Computed values

[HSE06 ΔSCF on r2SCAN+rVV10 geometries] OH-terminated m-HfO2(001) (7.6 bridging OH nm⁻²), N atom (bonded to 2 C and Hf; one of 2 alike) of intact adsorbed Hf(NMe2)4, at a coverage of 0.95/nm² (remark: its lab check passed, but had no case like this; at best metastable, as a reacted form is lower): N 1s BE (vs. E_vac of the adsorbate-free surface, one-point calibration to experiment) = 402.72 eV
[HSE06 ΔSCF on r2SCAN+rVV10 geometries] bare monoclinic ZrO2(-111), N atom (bonded to 2 N, and to Zr of the surface) of intact adsorbed benzotriazole, coverage 0.75 per nm² (remark: its lab check passed, but had no case like this; less sure, as electrons probably drifted into a level that the hole pulls down): N 1s BE (vs. E_vac of the adsorbate-free surface, one-point calibration to experiment) = 407.04 eV